{"formula": "non-crystalline InGaZnO4 formed by cooling at 270 kelvin per picosecond", "case": "Zn atom (bonded to 5 O; 3.97 Å from the defect) at an O vacancy (charge 0; the missing O was bonded to 2 In and 1 Ga; nearest metals In at 1.7 Å, In at 2.1 Å, Ga at 2.4 Å, Ga at 3.1 Å and Ga at 3.4 Å)", "xc": "LAK on r²SCAN geometries", "remark": "such values missed their lab check; a learned potential made the glass; the structure isn't a minimum in HSE06", "⁶⁷Zn quadrupolar coupling constant C_Q [MHz]": -14.7}
{"formula": "amorphous In-Ga-Zn oxide (In:Ga:Zn = 1:1:4)", "case": "Zn atom (bonded to 4 O; 1.92 Å from the defect) at an O vacancy (charge +2; the missing O was bonded to 1 In and 3 Zn; nearest metals Zn at 1.9 Å, Zn at 2.1 Å, In at 2.2 Å, Zn at 2.5 Å and Zn at 3.6 Å)", "xc": "HSE06 on r²SCAN geometries", "remark": "such values missed their lab check; a learned potential made the glass", "⁶⁷Zn quadrupolar coupling constant C_Q [MHz]": 24.9}
{"formula": "amorphous multicomponent oxide with In, Ga and Zn cations in a mole ratio of 1:2:1", "case": "Zn atom (bonded to 4 O; 3.11 Å from the defect) at an O vacancy holding one H (charge -1; as H on metal; the missing O was bonded to 3 In and 1 Ga; nearest metals Ga at 2.3 Å, In at 2.3 Å, In at 2.4 Å, In at 2.5 Å and Zn at 3.1 Å)", "xc": "HSE06 on r²SCAN geometries", "remark": "such values missed their lab check; a learned potential made the glass; it may ionize in a larger cell; metals trap two of the electrons, and in HSE06 such forms are almost never as stable as charge +1; includes a lasting rearrangement of the glass", "⁶⁷Zn quadrupolar coupling constant C_Q [MHz]": 20.4}
{"formula": "amorphous In-Zn-O with In:Zn = 1:2", "case": "Zn atom (bonded to 4 O; 3.63 Å from the defect) at an O vacancy holding one H (charge -1; as H on metal; the missing O was bonded to 2 In and 2 Zn; nearest metals Zn at 1.9 Å, Zn at 2.0 Å, In at 2.2 Å, In at 2.4 Å and Zn at 3.3 Å)", "xc": "DFT-r2SCAN", "remark": "such values missed their lab check; a learned potential made the glass; it may ionize in a larger cell; metals trap two of the electrons, and in HSE06 such forms are almost never as stable as charge +1", "⁶⁷Zn quadrupolar coupling constant C_Q [MHz]": 21.6, "electric field gradient asymmetry parameter": 0.32}
{"formula": "amorphous multicomponent oxide with In, Ga and Zn cations in a mole ratio of 4:2:3", "case": "Zn atom (bonded to 4 O at 1.90 to 2.09 Å), pristine structure from quench run 3", "xc": "LAK on r²SCAN geometries", "remark": "such values missed their lab check; a learned potential made the glass", "⁶⁷Zn quadrupolar coupling constant C_Q [MHz]": 20.3}
{"formula": "amorphous multicomponent oxide with In, Ga and Zn cations in a mole ratio of 1:3:6", "case": "Zn atom (bonded to 5 O; 3.55 Å from the defect) at an O vacancy (charge 0; the missing O was bonded to 1 In, 2 Ga and 1 Zn; nearest metals Ga at 1.6 Å, Ga at 1.7 Å, Zn at 1.8 Å, In at 2.8 Å and Ga at 3.2 Å)", "xc": "HSE06 on r²SCAN geometries", "remark": "such values missed their lab check; a learned potential made the glass", "⁶⁷Zn quadrupolar coupling constant C_Q [MHz]": 24.3}
{"formula": "amorphous multicomponent oxide with In, Ga and Zn cations in a mole ratio of 5:1:6", "case": "Zn atom (bonded to 4 O; 3.81 Å from the defect) at an O vacancy holding one H (charge -1; as H on metal; the missing O was bonded to 4 In; nearest metals In at 1.7 Å, In at 2.2 Å, In at 2.3 Å, In at 2.6 Å and In at 3.7 Å)", "xc": "HSE06 on r²SCAN geometries", "remark": "such values missed their lab check; a learned potential made the glass; it may ionize in a larger cell; metals trap two of the electrons, and in HSE06 such forms are almost never as stable as charge +1", "⁶⁷Zn quadrupolar coupling constant C_Q [MHz]": -20.5}
{"formula": "amorphous multicomponent oxide with In, Ga and Zn cations in a mole ratio of 5:1:3", "case": "Zn atom (bonded to 4 O at 1.90 to 2.06 Å), pristine structure from quench run 3", "xc": "LAK on r²SCAN geometries", "remark": "such values missed their lab check; a learned potential made the glass", "⁶⁷Zn quadrupolar coupling constant C_Q [MHz]": 27.7}